First-principles data

## TiVO3 (R32, No. 155), neutral vacancy on the oxygen sublattice (v_{O}) (site 1 of 2), 40-atom cell
GGA-PBEsol results
remark: not the ground state
density of states within about 0.4 eV of the Fermi level: 0.567 states/eV per atom
spin polarisation near the Fermi level: 29.45 %
net spin moment of the cell: 13.01 μB
largest spin moment on one atom: 1.368 μB

## CsRbAuP (Ama2, No. 40), neutral helium interstitial (He_{i}), 32-atom cell, from the pure elements
AM05 results
remark: doubtful: it includes the strain energy of another functional's geometry
defect formation energy: 0.6 eV